Computed values

| Compound | Space group | System | Method | Remark | Result |
|---|---|---|---|---|---|
| amorphous SiO2 with 4.1 OH per nm² | - | etch step (*O)2SiF2 + HF(g) + H2O(g) → (*O)SiF3 + *OH + H2O(g) (HF breaking the Si-O back bond, with H2O as the proton's relay; once the site has reacted with 1 HF), at a site where one Si atom starts bonded to F at 1.57, F at 1.57, O at 1.61, O at 1.61 Å, 1.45 nm² cell | transition-state theory on RPBE//r2SCAN+rVV10 | r2SCAN+rVV10 missed its lab check on barriers; one patch of a glass that a learned potential made; one site of one small amorphous model; the surface is metastable, as it has a lower form | log10 of the kinetic constant in s⁻¹ for the adsorbed molecule passing over the barrier at 25 °C -5.9; log10 of the kinetic constant in s⁻¹ for the adsorbed molecule passing over the barrier at 250 °C 1.4; log10 of the kinetic constant in s⁻¹ for the adsorbed molecule passing over the barrier at 600 °C 5.4 |
| pristine Ru(0001) | - | WCl5 adsorbed, slab cell with a surface area of 1.01 nm² | transition-state theory on r2SCAN+rVV10 | - | Arrhenius activation energy for molecular desorption (250 °C) 5.24 eV; log10 of the prefactor of molecular desorption in s⁻¹ at 250 °C 18.6; lg(k_des/s⁻¹), molecular desorption, T = 150 °C -43.8; lg(k_des/s⁻¹), molecular desorption, T = 250 °C -31.9; lg(k_des/s⁻¹), molecular desorption, T = 350 °C -23.8; lg(k_des/s⁻¹), molecular desorption, T = 450 °C -18.0 |
| elementary step CH3NH* + * → CH3* + NH* on Co(0001) | - | - | r2SCAN+rVV10//rev-vdW-DF2 | the same calculation in rev-vdW-DF2 missed its lab check | forward barrier Ea,fwd, referenced to the adsorbed reactant 1.26 eV |
| substitutional Cl on Si sites at the (113) twin boundary in C54 TiSi2 | - | 2.79 solute atoms per nm², with a the shortest axis and c the longest | DFT-r2SCAN | - | minimum Cl–Ti separation 2.50 Å; minimum Cl–Si separation 2.74 Å; Cl solute Bader net charge -0.77 e; change in grain boundary normal expansion with respect to the clean boundary 0.16 Å |
| 2H-MoS2 | P63/mmc | O on S's site next to P on S's site, 2H polytype, at the measured lattice, charge -1, atom: Mo with 1 O at 2.06 Å, 4 S at 2.39 to 2.42 Å and 1 P at 2.44 Å, 2.1 Å from the defect | PBEsol ΔSCF on r2SCAN geometries | such values missed their lab check, which had only other elements | EB(Mo 3d) − EB(Mo 3d, perfect crystal) -0.46 eV |
| (2×1) phase of H-covered Ge(001) | - | band of the wag of GeH2 bonded to two Ge (mixed with the twist of GeH2 bonded to two Ge; 2 modes per cell) at the reacting site before the step H* + H* → H2(g) (with both atoms from the first of two neighbouring top atoms that aren't dimerised (GeH-H and GeH-H); each site atom also has an outer H), A_cell = 2.6 nm² | r2SCAN+rVV10 | not checked against measurements; this method's intensities are noisy on Si and Ge, and weak ones by twofold or more | IR intensity per cell from the dynamic dipole normal to the surface 0.0 km/mol |
| NH adsorbed on Al/Co-terminated CoAl(110) | - | lateral cell area: 0.91 nm² | r2SCAN+rVV10//rev-vdW-DF2 | not checked against measurements; the energy of spin polarization is rev-vdW-DF2's; the slab's lower magnetic state isn't used | adsorbate formation energy averaged over the layer, 8.8 nm⁻², with chemical potentials set by NH3(g) and H2(g) -0.55 eV |
| amorphous InGaZnO4 (cooled at 3 K/ps) | - | O atom (bonded to 1 Ga and 2 Zn at 1.83 to 1.93 Å), defect-free, quenched sample 1 | HSE06 on r2SCAN geometries | such values missed their lab check; a learned potential made the glass | C_Q(¹⁷O) 3.45 MHz |
| the reaction AlH2(dmap)* → AlH(dmap)* + H* on Cu(111) | - | dmap: 1-dimethylamino-2-propoxide | harmonic transition-state theory on optB88-vdW//rev-vdW-DF2 | the same calculation in rev-vdW-DF2 missed its lab check on barriers | log10 of the reverse rate coefficient in s⁻¹ per surface site at 300 °C, for unit coverages of the reacting species 11.2; log10 of the reactive uptake coefficient per gas-surface collision at T = 300 °C 0.0 |
| 4H-carborundum | - | F_C–O_i, 4H polytype, charge +1, Cs symmetry, atom: the defect's O, with 2 Si as neighbours | DFT-r2SCAN | - | highest single-atom vibrational wavenumber with all other atoms frozen 922 1/cm; middle principal Einstein frequency of the atom with the rest of the lattice held fixed 570 1/cm; lowest principal Einstein frequency of the atom with the rest of the lattice held fixed 321 1/cm |
| gas-phase dissociative electron attachment e⁻ + Al(OEt) → Al + OEt⁻ | - | - | ωB97M-V//ωB97X-D3(BJ) | not checked against measurements | 0 K thermochemical limit for the reaction 3.49 eV |
| gaseous [ZnH(SH)]2 | - | - | PBE0-D3(BJ) | - | dipole moment 0.27 D; HOMO energy, E_HOMO -7.71 eV; calculated H-L gap 6.41 eV; zero-point energy (ZPE) 84.4 kJ/mol; S°(298 K) 375 J/(mol K); calculated harmonic wavenumber of the strongest IR absorption band 1932 1/cm |
| the gas-phase reaction MgClBr → MgCl + Br | - | - | PBE0-D3(BJ) | not checked against measurements | bond dissociation enthalpy at 298 K 388.9 kJ/mol; ΔS(298 K, 1 bar) for the reaction 122 J/(mol K) |
| bromine–niobium neutral-atom pair in isolation | - | lowest-energy state found, with respect to the isolated atoms | scalar-relativistic Hartree-Fock | not checked against measurements | E_int at R = 1.3 Å 56.16 eV; E_int at R = 1.4 Å 37.21 eV; E_int at R = 1.5 Å 24.41 eV; E_int at R = 1.6 Å 15.64 eV; E_int at R = 1.8 Å 5.235 eV; E_int at R = 2 Å 0.271 eV |
| wurtzite GaN with 12.5% Be and 12.5% Hf on the cation sublattice | - | single-domain, fully relaxed Ga36Be6Hf6N48 supercell, one special quasi-random structure | DFT (LDA) | the same calculation in r2SCAN+rVV10 missed its lab check | piezoelectric charge coefficient (d33) 10.3 pm/V; piezoelectric charge coefficient (d31) -4.2 pm/V; piezoelectric charge coefficient (d15) -2.9 pm/V; d33,f with in-plane substrate clamping, along c 6.71 pm/V |
| perovskite phase of CaZrO3 | - | (001) film at +3% biaxial strain, space group Cc, pseudocubic axes a ≤ b | r2SCAN+rVV10 | this method missed its lab check; r2SCAN+rVV10 missed a lab check of how strain shifts anatase's soft mode | wavenumber of the soft transverse optical phonon polarised along a 193 1/cm; soft-mode frequency ωs in the b direction 193 1/cm; soft-mode frequency (E ∥ c) 252 1/cm; proportion of the ionic dielectric response along a arising from the soft phonon 0.13; relative contribution of the soft mode to the lattice dielectric constant along b 0.12; relative contribution of the soft mode to the lattice dielectric constant along c 0.30 |
| amorphous phase of Si2N2O | - | one H2 molecule, most stable location in one simulation box, center-to-nearest-atom distance in undisturbed glass: 2.46 Å, shortest contact: H···O 2.21 Å | PBE0-D3(BJ) on r2SCAN+rVV10 geometries | not checked against measurements; a learned potential made the glass | energy of solution from the gas phase (negative if energetically favourable) -0.02 eV |
| gas-phase oxidative addition MoCp(CO)(NO) + HCl → MoHCpCl(CO)(NO) | - | - | CCSD(T)//ωB97X-D3(BJ) (ωB97X-V for some structures) | the same calculation in ωB97M-V missed its lab check on activation energies; its basis overbinds saddles with such heavy atoms, so the barrier is probably too low | ΔH‡(298 K) relative to separated reactants on the singlet surface -67.0 kJ/mol |
| GaSb | F-43m | antiphase boundary on (110), under 2% compressive biaxial strain in the plane, repeated every 30 Å | DFT-r2SCAN | not checked against measurements | calculated band gap of the perfect crystal 0.480 eV |
| a-HfO2 with 6.7 F/nm² | - | reaction F* + aniline → NHPh* + HF, supercell area 1.19 nm², p_gas = 10 Pa | transition-state theory on HSE06-D3(BJ)//r2SCAN+rVV10 | r2SCAN+rVV10 missed its lab check on sticking probabilities; includes a rearrangement of the surface; one patch of a glass that a learned potential made; the slab has a lower form | common logarithm of the net per-site reaction rate in s⁻¹ at 150 °C, competition from other reactions ignored -12.8; common logarithm of the net per-site reaction rate in s⁻¹ at 250 °C, competition from other reactions ignored -7.8; common logarithm of the net per-site reaction rate in s⁻¹ at 350 °C, competition from other reactions ignored -5.5; common logarithm of the net per-site reaction rate in s⁻¹ at 450 °C, competition from other reactions ignored -4.8 |
| Ta2N | P-31m | W migration by the vacancy mechanism, on Ta's site, paired with a vacancy of Ta | DFT-r2SCAN | not checked against measurements | vacancy–solute binding energy, positive for attraction 0.24 eV |
| a-InGaZnO (In:Ga:Zn = 2:3:1) with one O atom replaced by Cl | - | parent site O, CN = 3: Ga 1.83 Å, In 2.01 Å, In 2.33 Å, Fermi level: CBM, references: ½Cl2, ½O2 | HSE06 (relaxed in HSE06) | a learned potential made the glass; not checked against measurements; one site in one model; the ion has left its site, so it's more like an interstitial near a neutral vacancy | formation energy in charge state -1 2.42 eV |
| amorphous In-Ga-Zn-O (In:Ga:Zn = 5:1:3) | - | Ga atom (with a share of the trapped electrons; neighbours O at 1.93, 1.95, 2.05 and 2.12 Å; nearest metal Zn at 2.66 Å; 1.61 Å from the defect) at an O vacancy (charge 0; the missing O was bonded to 1 Ga and 2 Zn; nearest metals Ga at 1.6 Å, Zn at 1.7 Å, Zn at 1.7 Å, Zn at 3.0 Å and Zn at 3.2 Å) | LAK on r2SCAN geometries | such values missed their lab check; a learned potential made the glass | ⁷¹Ga quadrupolar coupling constant C_Q -14.0 MHz; EFG asymmetry parameter η 0.27 |
| atomic phosphorus adsorbed as a layer on Al-terminated RuAl(100) | - | lateral cell area: 1.07 nm² | rev-vdW-DF2 | - | φ (coverage 16.7 nm⁻²) 4.93 eV; mean Bader charge per adsorbate at 16.7 per nm² -0.43 e; φ (coverage 22.3 nm⁻²) 4.02 eV; mean Bader charge per adsorbate at 22.3 per nm² -0.36 e |